Simulation summary

crystal, case, method, remark, formation enthalpy [eV]
Al3GaN3Sb, "V_{Al}⁰ defect (site 3 of 3) in a sheet, 32-atom simulation cell, with respect to the elemental phases", HSE06, doubtful: it includes the strain energy of another functional's geometry, 8.20